[r2SCAN and HSE06] barium gadolinium scandium oxide (BaGd₂Sc₂O₇) in P4₂/mnm, tetragonal: maximum polar-mode LO frequency ωLO = 717 cm-1